DFT results

When AlPtO₂ (#194) is calculated with DFT (r2SCAN), the position of the reflectivity dip is 560 nm and the dip reflectivity R_dip is 28 %.
We ran r2SCAN+rVV10 on C₃₂H₂₂Cl₂N₂O₄Pd (#2) and found that its heat of formation is -0.16 eV per atom.
When the 121Sb Mössbauer effect in CoNdSb₂ (#129) is calculated with DFT (r2SCAN), the site-averaged isomer shift δ_IS (rel. to InSb) is 0.17 mm/s.
When TaNbPd2 (Pmmm) is calculated with DFT (r2SCAN), the worst-axis resistivity scaling figure of merit ρ_0 × λ is 7.88 ×10⁻¹⁶ Ω m².